DFT results

We ran r²SCAN+rVV10 on a neutral Mn vacancy in MnNi5P [P4/mmm] (28-atom cell, from the pure elements) and found that its formation energy is 3.24 eV.
When a neutral vacancy on the Zn sublattice (V_Zn) (site 2 of 3) in Sr2Zn4Ga3Ge (strontium zinc gallium germanide) [#21] (supercell size: 30 atoms, reference: pure elements) is calculated with mBEEF (remark: doubtful: it includes the strain energy of another functional's geometry), the formation energy is 1.38 eV.
When neutral In on the Pt site (In_Pt) in PtPd2In intermetallic [#123] (supercell size: 32 atoms, reference: pure elements) is calculated with PET-OMat-S (machine-learned potential), the formation energy is -0.65 eV.
When a neutral vacancy on the Hg sublattice (V_Hg) (site 1 of 3) in Hg3Zn2Se5 (mercury zinc selenide) [#8] (supercell size: 30 atoms, reference: pure elements) is calculated with rev-vdW-DF2 (remark: doubtful: it includes the strain energy of another functional's geometry), the formation energy is 1.15 eV.
When neutral Cr on the Sc site (Cr_Sc) in ScWCr4 intermetallic [#216] (supercell size: 24 atoms, reference: pure elements) is calculated with DFT-r2SCAN, the formation energy is 0.96 eV.
We ran MS-B86bl on a neutral vacancy on the Sb sublattice (V_Sb) in Y2SbTe [#166] (supercell size: 28 atoms, reference: pure elements) (remark: doubtful: it includes the strain energy of another functional's geometry) and found that its formation energy is 3.39 eV.
When a neutral vacancy on the W sublattice (v_W) (site 1 of 2) in Ta5W2VC8 (tantalum tungsten vanadium carbide) [#8] (supercell size: 48 atoms, reference: pure elements) is calculated with DFT-PBEsol, the formation energy is 2.42 eV.
When a neutral Mg-on-Zn antisite (site 3 of 3) in MgHgZn3Te5 [Cm] (30-atom cell, from the pure elements) is calculated with vdW-DF-cx (remark: doubtful: it includes the strain energy of another functional's geometry), the formation energy is -1.07 eV.